DFT results

trigonal Na$_3$InCl$_6$ [P$\bar{3}$1c]; HSE06; computed electronic band gap 5.38 eV
tetragonal Ba$_4$BiO$_2$Br [P4mm]; r²SCANh; computed electronic band gap 0.48 eV